Calculated properties

With r²SCAN, we obtain for an In atom (bonded to 6 O; 3.84 Å from the defect) at an O vacancy holding two H (charge 0; as two H on metals; the missing O was bonded to 3 In and 1 Zn; nearest metals In at 2.0 Å, In at 2.1 Å, In at 2.4 Å, Zn at 2.7 Å and In at 3.3 Å) in amorphous indium zinc oxide with an atomic In:Zn ratio of 2:1 (remark: such values missed their lab check, which had only other elements; a learned potential made the glass) a quadrupole coupling C_Q of ¹¹⁵In of 320 MHz and a field-gradient asymmetry η of 0.80.

Calculations on an In atom (bonded to 6 O; 2.84 Å from the defect) at interstitial H (charge +1; as a hydroxyl; nearest metals Ga at 2.6 Å, In at 2.7 Å, In at 2.8 Å, In at 2.8 Å and Ga at 3.1 Å) in amorphous In-Ga oxide (In:Ga = 2:1) with LAK on r2SCAN geometries (remark: such values missed their lab check, which had only other elements; a learned potential made the glass) yield a quadrupole coupling C_Q of ¹¹⁵In of 167 MHz.

Calculations on an In atom (bonded to 6 O at 2.08 to 2.47 Å) in amorphous indium zinc oxide with an atomic In:Zn ratio of 5:1 (defect-free quenched configuration #3) with r²SCAN (remark: such values missed their lab check, which had only other elements; a learned potential made the glass) yield a quadrupole coupling C_Q of ¹¹⁵In of -187 MHz and a field-gradient asymmetry η of 0.04.

Calculations on an In atom (with a share of the trapped electrons; neighbours O at 2.16, 2.18, 2.25, 2.44 and 2.52 Å; nearest metal In at 3.24 Å; 2.05 Å from the defect) at an O vacancy (charge 0; the missing O was bonded to 4 In; nearest metals In at 1.8 Å, In at 2.0 Å, In at 2.4 Å, In at 2.6 Å and In at 3.3 Å) in amorphous indium gallium oxide with an atomic In:Ga ratio of 3:1 with LAK on r2SCAN geometries (remark: such values missed their lab check, which had only other elements; a learned potential made the glass; it may ionize in a larger cell) yield a quadrupole coupling C_Q of ¹¹⁵In of 283 MHz and a field-gradient asymmetry η of 0.15.

Calculations on an In atom (bonded to 6 O; 2.80 Å from the defect) at interstitial H (charge +1; as a hydroxyl; nearest metals Ga at 2.5 Å, Ga at 2.6 Å, Ga at 2.6 Å, Zn at 2.7 Å and In at 2.8 Å) in In-Ga-Zn oxide (amorphous, 2:3:1 metal atomic ratio) with r²SCAN (remark: such values missed their lab check, which had only other elements; a learned potential made the glass) yield a quadrupole coupling C_Q of ¹¹⁵In of 251 MHz and a field-gradient asymmetry η of 0.28.

Calculations on an In atom (neighbours O at 2.13, 2.16, 2.16, 2.21 and 2.22 Å; H at 1.89 Å; nearest metal In at 3.01 Å; 1.89 Å from the defect) at two interstitial H from a split H2 (charge 0; as one H on metal and a hydroxyl; the metals nearest to either H are In at 1.9 Å, In at 2.1 Å, In at 2.6 Å, In at 2.6 Å and In at 3.1 Å) in In2O3 (amorphous) with LAK on r2SCAN geometries (remark: such values missed their lab check, which had only other elements; a learned potential made the glass; includes a lasting rearrangement of the glass) yield a quadrupole coupling C_Q of ¹¹⁵In of -139 MHz and a field-gradient asymmetry η of 0.33.

Calculations on an In atom (bonded to 5 O; 2.58 Å from the defect) at interstitial H (charge -1; as a hydroxyl; nearest metals Ga at 2.5 Å, Ga at 2.5 Å, In at 2.6 Å, In at 2.7 Å and In at 2.8 Å) in In-Ga-Zn oxide (amorphous, 4:1:1 metal atomic ratio) with LAK on r2SCAN geometries (remark: such values missed their lab check, which had only other elements; a learned potential made the glass; the structure isn't a minimum in HSE06; metals trap two of the electrons, and in HSE06 such forms are almost never as stable as charge +1) yield a quadrupole coupling C_Q of ¹¹⁵In of 216 MHz.

Calculations on an In atom (bonded to 5 O; 3.78 Å from the defect) at interstitial H (charge -1; as a hydroxyl; nearest metals Ga at 2.3 Å, Ga at 2.6 Å, In at 2.6 Å, Ga at 2.7 Å and In at 2.7 Å) in amorphous In-Ga oxide (In:Ga = 1:1) with LAK on r2SCAN geometries (remark: such values missed their lab check, which had only other elements; a learned potential made the glass; metals trap two of the electrons, and in HSE06 such forms are almost never as stable as charge +1; includes a lasting rearrangement of the glass) yield a quadrupole coupling C_Q of ¹¹⁵In of 186 MHz.